Calculated properties

K<sub>3</sub>PtO<sub>2</sub> (#58) by r2SCAN -> maximum spin moment within an atomic sphere 0.40 Bohr magnetons, energy of the lowest competing magnetic order relative to the lowest altermagnetic order -0.4 meV per magnetic atom
ordered Ba<sub>0.5</sub>Ca<sub>1.5</sub>Si<sub>5</sub>O<sub>3</sub>N<sub>6</sub> (#1) by r2SCAN -> B<sub>0</sub> 145 GPa
Rb<sub>2</sub>TaCl<sub>6</sub> (#139) by r²SCAN+rVV10 -> cohesive energy with SOC 3.91 eV atom⁻¹
CsTlCrCl<sub>6</sub> (#149) by r²SCAN+U+rVV10 -> electron effective mass m<sub>n</sub>* (density of states) 1.4 m₀, effective DOS N<sub>c</sub> (T = 300 K) 4e+19 cm⁻³, spacing of the two lowest conduction bands in the spin channel of the CBM 1.18 eV, spin splitting between the conduction band edges 2.46 eV, effective mass of holes 22 m₀, hole density-of-states effective mass 13 m₀
Mg<sub>5</sub>ZnIn (#123) by r2SCAN -> colour parameter L* 92, CIELAB red-green coordinate a* 1, yellowness (b*) -1, C* (CIELAB color) 1
ZrCuIn (P63mc) by r2SCAN -> average interband dielectric loss factor ε″ over the 800–2500 nm band 28
BiIn2S4 (Imma) by r²SCAN+rVV10 -> bare plasma frequency ω<sub>pl</sub> 3.16 eV, root-mean-square Fermi velocity 6.28 ×10⁵ m/s, resistivity–mean free path product (ρλ) 31.1 ×10⁻¹⁶ Ω m², min. plasma freq. 2.75 eV, largest intraband plasma frequency 3.59 eV, figure of merit ρλ along the optimal transport axis 24.8 ×10⁻¹⁶ Ω m²
K4CaPu3O8 (R-3m) by r²SCAN+U -> ΔE<sub>f</sub> -2.78 eV atom⁻¹